Calculated properties

Q: What does PET-MAD-S 1.6 (machine-learned potential) give for Bi3Na (P6_3/mmc)?
A: The volume is 30 Å³/atom.